Calculated properties

- zinc blende AlSb, O_Sb defect: DD-RSH-CAM (remark: a charge may not be stable; a further charge may be stable; this method missed its lab check) minimum stable charge state -2 e
- polar o-Hf0.75Zr0.25O2 with 6.25% of the cations replaced by Sr and 3.12% of the O sites left vacant as compensation, no applied stress, random alloy modelled by one Hf23Zr7Sr2O62 SQS, single-domain, axis convention: 1 the longest axis, 3 parallel to P on the fluorite-referenced branch: hybrid DFT (HSE06) (remark: not checked against measurements) piezoelectric coefficient e33 -1.22 C m⁻², piezoelectric coefficient e31 -1.51 C m⁻², piezoelectric coefficient e32 -1.65 C m⁻², piezoelectric coefficient e15 -0.41 C m⁻², piezoelectric coefficient e24 0.42 C m⁻²